{"compound": "La₄Pt₉Al₂₄", "space_group": "P1̄, no. 2", "method": "r2SCAN meta-GGA", "Al 3p orbital occupancy per atom": 2.1, "occupied Al 3p band centre relative to E_F [eV]": -3.69}
{"compound": "La2Rh3CuSn4", "space_group": "P-4m2", "method": "r2SCAN meta-GGA", "La 5d orbital occupancy per atom": 2.1, "occupied La 5d band centre relative to E_F [eV]": -2.24, "La 4f orbital occupancy per atom": 0.2, "occupied La 4f band centre relative to E_F [eV]": -1.60, "Rh 4d orbital occupancy per atom": 8.5, "occupied Rh 4d band centre relative to E_F [eV]": -2.30}
{"compound": "C₉H₁₄N₂O₂", "space_group": "P1̄, no. 2", "method": "r²SCAN+rVV10", "C 2p orbital occupancy per atom": 2.7, "VBM-referenced center of mass of the occupied C 2p partial DOS [eV]": -4.44, "H 1s orbital occupancy per atom": 0.7, "VBM-referenced center of mass of the occupied H 1s partial DOS [eV]": -4.78, "O 2p orbital occupancy per atom": 4.7, "VBM-referenced center of mass of the occupied O 2p partial DOS [eV]": -2.85}
{"compound": "YVRh₂Sb₂", "space_group": "Pmn2₁, no. 31", "method": "r2SCAN meta-GGA", "Sb 5s orbital occupancy per atom": 1.5, "VBM-referenced center of mass of the occupied Sb 5s partial DOS [eV]": -9.88, "Sb 5p orbital occupancy per atom": 3.6, "VBM-referenced center of mass of the occupied Sb 5p partial DOS [eV]": -3.21}
{"compound": "ErCoSn", "space_group": "Pnma, no. 62", "method": "r2SCAN meta-GGA", "Er 5d orbital occupancy per atom": 2.2, "occupied Er 5d band centre relative to E_F [eV]": -2.29, "Co 3d orbital occupancy per atom": 7.8, "occupied Co 3d band centre relative to E_F [eV]": -2.13, "Sn 5s orbital occupancy per atom": 1.3, "occupied Sn 5s band centre relative to E_F [eV]": -8.01}
{"compound": "Au4Be3", "space_group": "I4/mmm", "method": "r2SCAN meta-GGA", "Au 5d orbital occupancy per atom": 9.6, "occupied Au 5d band centre relative to E_F [eV]": -5.35}
{"compound": "K₂Sb₄O₇", "space_group": "C2/c, no. 15", "method": "r2SCAN meta-GGA", "O 2p orbital occupancy per atom": 5.1, "VBM-referenced center of mass of the occupied O 2p partial DOS [eV]": -2.97}
{"compound": "Rh4ZnB3", "space_group": "Pmmm", "method": "r2SCAN meta-GGA", "Rh 4d orbital occupancy per atom": 8.2, "occupied Rh 4d band centre relative to E_F [eV]": -3.47, "Zn 3d orbital occupancy per atom": 10, "occupied Zn 3d band centre relative to E_F [eV]": -7.52, "B 2p orbital occupancy per atom": 2.3, "occupied B 2p band centre relative to E_F [eV]": -4.71}
{"compound": "CaLaPt₂In₄", "space_group": "Amm2, no. 38", "method": "r2SCAN meta-GGA", "In 5s orbital occupancy per atom": 1.2, "occupied In 5s band centre relative to E_F [eV]": -5.92, "In 5p orbital occupancy per atom": 2.2, "occupied In 5p band centre relative to E_F [eV]": -2.95}
{"compound": "Sc₃N₂", "space_group": "R3̄m, no. 166", "method": "r2SCAN meta-GGA", "Sc 3d orbital occupancy per atom": 1.6, "occupied Sc 3d band centre relative to E_F [eV]": -2.77, "N 2p orbital occupancy per atom": 4.2, "occupied N 2p band centre relative to E_F [eV]": -4.12}
{"compound": "LaY₇Sc₂", "space_group": "Immm, no. 71", "method": "r2SCAN meta-GGA", "La 5d orbital occupancy per atom": 2.6, "occupied La 5d band centre relative to E_F [eV]": -0.98, "La 4f orbital occupancy per atom": 0.1, "occupied La 4f band centre relative to E_F [eV]": -0.45, "Y 4d orbital occupancy per atom": 2.1, "occupied Y 4d band centre relative to E_F [eV]": -0.84}
{"compound": "CaW₂B₆", "space_group": "Immm, no. 71", "method": "r2SCAN meta-GGA", "W 5d orbital occupancy per atom": 4.8, "occupied W 5d band centre relative to E_F [eV]": -3.94, "B 2p orbital occupancy per atom": 2.6, "occupied B 2p band centre relative to E_F [eV]": -4.84}